Simulation summary

compound	space group	system	functional	remark	result
In6Se7	P21/m	electrons	r²SCAN + spin-orbit coupling	The undoped crystal's own electrons and holes change the coefficient by 10 μV/K or more up to 10¹⁸ per cm³ at 300 K, up to 10¹⁹ at 600 K and up to 10²⁰ at 900 K, and the second set's often at heavier doping and lower temperature too. Those values hang on the gap, and on giving electrons and holes the same relaxation time. r2SCAN usually makes a gap too narrow. HSE06 gives these bands a gap of 0.30 eV	(PF/τ)_max (300 K) 5.3 ×10¹⁰ W/(m K² s); (PF/τ)_max (600 K) 16 ×10¹⁰ W/(m K² s); (PF/τ)_max (900 K) 27 ×10¹⁰ W/(m K² s)
BaLa2PtO5	P4/mbm	electrons	r²SCAN + spin-orbit coupling	-	absolute Seebeck coefficient S(T = 600 K) at doping level N = 1e+18 cm⁻³ -610 μV K⁻¹; absolute Seebeck coefficient S(T = 600 K) at doping level N = 1e+19 cm⁻³ -413 μV K⁻¹; absolute Seebeck coefficient S(T = 600 K) at doping level N = 1e+20 cm⁻³ -222 μV K⁻¹; absolute Seebeck coefficient S(T = 600 K) at doping level N = 1e+21 cm⁻³ -77 μV K⁻¹
La3Ga5GeO14	P321	-	r²SCAN	-	distance between the nearest gallium and oxygen atoms 1.80 Å; distance between the nearest germanium and oxygen atoms 1.91 Å; distance between the nearest lanthanum and oxygen atoms 2.42 Å
monoclinic LaTaO4	P21/c	at 600 K	r²SCAN	-	phononic part of the thermal conductivity for heat flow along the crystallographic a axis 1.3 W/(m K); LTC along the b-axis 1.6 W/(m K); c-axis phonon thermal conductivity k_ph 2.5 W/(m K)
ScSnMoO6	P42nm	-	r²SCAN+U	-	vibrational free energy F_vib at T = 50 K 70 meV per atom; vibrational free energy F_vib at T = 100 K 69 meV per atom; vibrational free energy F_vib at T = 200 K 62 meV per atom; vibrational free energy F_vib at T = 298 K 48 meV per atom; vibrational free energy F_vib at T = 600 K -31 meV per atom; vibrational free energy F_vib at T = 1000 K -190 meV per atom
SrCo2(AsO4)2	P-1	-	r²SCAN+U	-	distance between the nearest arsenic and oxygen atoms 1.66 Å; distance between the nearest cobalt and oxygen atoms 2.01 Å; distance between the nearest strontium and oxygen atoms 2.53 Å
Heusler Ni2TiGa	-	-	r²SCAN	-	pressure coefficient dω/dp of the highest optical phonon 2.7 cm-1/GPa; −∂ln ν/∂ln V for the topmost phonon mode 1.90; minimum Grüneisen coefficient of vibrational modes with wavenumbers of at least 50 cm-1 1.9; bulk modulus 185 GPa
durangite (NaAl(AsO4)F)	-	-	r²SCAN	-	electron Fröhlich coupling constant 2.35; polaron binding energy E_pol (electron) 172 meV; conduction-band polaron mass 0.77 mₑ; hole Fröhlich parameter α_h 5.92; effective longitudinal optical phonon frequency 71 meV
La8GeAs3Se4	R-3m	-	r²SCAN	-	superconducting critical temperature T_c at μ* = 0.10 0.00 K; superconducting critical temperature T_c at μ* = 0.16 0.00 K
LaInTe2	Amm2	-	r²SCAN + spin-orbit coupling	The undoped crystal's own electrons and holes change the coefficient by 10 μV/K or more up to 10¹⁹ per cm³ at 600 K and up to 10²⁰ at 900 K, and the second set's often at heavier doping and lower temperature too. Those values, of which some even have their sign reversed, hang on the gap, and on giving electrons and holes the same relaxation time. r2SCAN usually makes a gap too narrow. HSE06 gives these bands a gap of 0.41 eV	Seebeck tensor component S_aa at 300 K without doping -361 μV K⁻¹; Seebeck tensor component S_aa at 600 K without doping -197 μV K⁻¹; Seebeck tensor component S_aa at 900 K without doping -129 μV K⁻¹; intrinsic S_bb(300 K) 86 μV K⁻¹; intrinsic S_bb(600 K) 88 μV K⁻¹; intrinsic S_bb(900 K) 77 μV K⁻¹
CaMg5As4	P-3m1	-	r²SCAN	-	frequency of the highest phonon mode 347 1/cm; highest LO phonon frequency at Γ 320 1/cm; average phonon frequency ⟨ω⟩ 188 1/cm; Debye temperature from the mean lattice vibrational frequency 361 K; largest gap in the phonon spectrum 0 1/cm; zero-point vibrational energy (ZPVE) 35.0 meV per atom
RbYS2	R-3m	-	r²SCAN and r²SCAN+rVV10	-	static ε_r 11
Ba3NbP3O	Pnma	-	r²SCAN+rVV10	-	frequency of the highest phonon mode 673 1/cm; highest LO phonon frequency at Γ 673 1/cm; average phonon frequency ⟨ω⟩ 195 1/cm; Debye temperature from the mean lattice vibrational frequency 374 K; largest gap in the phonon spectrum 211 1/cm; zero-point vibrational energy (ZPVE) 36.2 meV per atom
GaCrSe3	Pnma	at 600 K	r²SCAN	-	lattice thermal conductivity 4.7 W/(m K); κ_lat without phonon-isotope scattering 4.8 W/(m K); phonon thermal conductivity κ_ph in grains of size 100 nm 2.9 W/(m K); phonon thermal diffusivity 2.8 mm²/s; isochoric volumetric heat capacity 1.69 MJ/(m³ K); heat-capacity-weighted mean anharmonic linewidth relative to frequency (%) 1.6
ZrS2	P63mc	-	r²SCAN + spin-orbit coupling	The undoped crystal's own electrons and holes change the coefficient by 10 μV/K or more up to 10¹⁸ per cm³ at 900 K, and the second set's often at heavier doping and lower temperature too. Those values hang on the gap, and on giving electrons and holes the same relaxation time. r2SCAN usually makes a gap too narrow. HSE06 gives these bands a gap of 1.77 eV	ratio of a-axis electrical conductivity to relaxation time at 600 K without doping 9.4e-05 ×10¹⁸ per Ω m s; ratio of a-axis electrical conductivity to relaxation time at 900 K without doping 0.011 ×10¹⁸ per Ω m s; undoped conductivity σ along lattice vector c divided by scattering time τ at 600 K 9.4e-05 ×10¹⁸ per Ω m s; undoped conductivity σ along lattice vector c divided by scattering time τ at 900 K 0.0087 ×10¹⁸ per Ω m s
C15 MgCu2	-	-	r²SCAN	-	superconducting critical temperature T_c at μ* = 0.10 0.00 K; superconducting critical temperature T_c at μ* = 0.16 0.00 K